Calculated properties

monoclinic Ba₂Ag₅YSe₅S in Cm, #8 was studied in DFT-PBEsol, where its calculated energy gap equals 0.9 eV.
Within HISS, rhombohedral BaSrAuGe in R3m, #160 is found to have a calculated energy gap of 0.0 eV.
tetragonal Pb₃ZnS₄ in P4/mmm, #123 was studied in HISS, where its calculated energy gap equals 0.9 eV.
orthorhombic V₂Mo in Fmmm, #69 was studied in HISS, where its calculated energy gap equals 0.0 eV.
trigonal HfSnS₂Te₂ in P3m1, #156 ([11-20] axis strained uniaxially by +3%) was studied in HSE06+D3(BJ), where its calculated energy gap equals 0.0 eV.
BeCd3S4 in I-42m was studied in DFT (LDA), where its calculated energy gap equals 1.4 eV.
downeyite (SeO₂) was studied in DFT (LDA), where its calculated energy gap equals 3.4 eV.
tetragonal FeIr₃ in P4/mmm, #123 ((001) plane strained biaxially by +2.25%, remaining dimensions unchanged) was studied in DFT (r2SCAN), where its calculated energy gap equals 0.0 eV.
trigonal Th₂NAsO in P3m1, #156 was studied in LDA (VWN), where its calculated energy gap equals 0.8 eV.
Within DFT (LDA), trigonal Ca₂MgSe₃ in P-3m1, #164 is found to have a calculated energy gap of 2.1 eV.
Within rev-vdW-DF2, orthorhombic Ca₂CdAsSb in Cmc2₁, #36 is found to have a calculated energy gap of 0.7 eV.
Within hybrid DFT (HSE06), hexagonal Pt₃Pd₃GeSi₂ in P-62m, #189 is found to have a calculated energy gap of 0.0 eV.
tetragonal LaScAl₂ in P4/mmm, #123 was studied in hybrid DFT (HSE06), where its calculated energy gap equals 0.0 eV.
Within HISS, hexagonal LaCuO₂ in P6₃/mmc, #194 is found to have a calculated energy gap of 4.4 eV.
rhombohedral Li₂AgBiBr₆ in R3, #146 (+1% equibiaxial strain in (0001)) was studied in HSE12s, where its calculated energy gap equals 3.7 eV.
Within HISS, tetragonal VAu in P4/mmm, #123 is found to have a calculated energy gap of 0.0 eV.
trigonal Zr₆N₂O in P-31m, #162 was studied in hybrid DFT (HSE06), where its calculated energy gap equals 0.0 eV.
Within DFT (LDA), monoclinic ordered Ga₀.₄Al₀.₆As in Cm, #8 is found to have a calculated energy gap of 1.3 eV.
Within r²SCAN0, monoclinic InAl₂As₂Sb in Pm, #6 is found to have a calculated energy gap of 1.8 eV.
InAl4Sb5 in Imm2 (+3% biaxial strain in the (001) plane) was studied in r²SCANh, where its calculated energy gap equals 1.4 eV.
trigonal CsPdO₆Cl in P312, #149 was studied in DD-RSH-CAM, where its calculated energy gap equals 4.9 eV.
Within mBEEF, orthorhombic BaSrCdP₂ in Cmc2₁, #36 is found to have a calculated energy gap of 1.5 eV.
Within RS-DDH, tetragonal K₂NaSbO₄ in I-4, #82 is found to have a calculated energy gap of 6.0 eV.
rhombohedral Na₂PbSnCl₆ in R3, #146 was studied in r²SCAN+rVV10+SOC, where its calculated energy gap equals 3.1 eV.
Within r²SCANh, rhombohedral GaAl₄AsSb₄ in R3m, #160 is found to have a calculated energy gap of 0.5 eV.
Within DFT-PBEsol, cubic BaSrMgMoO₆ in F-43m, #216 is found to have a calculated energy gap of 2.1 eV.
Within MN12-SX, cubic HgTe in F-43m, #216 (-3% equibiaxial strain in (001)) is found to have a calculated energy gap of 0.0 eV. When unstrained HgTe (zincblende, F-43m) is measured, the band gap is 0.0 eV (298 K, zero-gap, direct).
tetragonal Cu₄Si in I4/m, #87 ([001] axis strained uniaxially by +1.5%) was studied in HISS, where its calculated energy gap equals 0.0 eV.
orthorhombic LuTi₂AlGa₃ in Fmm2, #42 was studied in OFR2, where its calculated energy gap equals 0.0 eV.
Within hybrid DFT (HSE06), orthorhombic Al₃GaP₂As₂ in Amm2, #38 is found to have a calculated energy gap of 1.9 eV.
Cs5HBr4 in C2/m was studied in DD-RSH-CAM+SOC, where its calculated energy gap equals 5.9 eV.
Within hybrid DFT (HSE06), tetragonal Cd₂GeSiN₄ in I-4, #82 is found to have a calculated energy gap of 2.5 eV.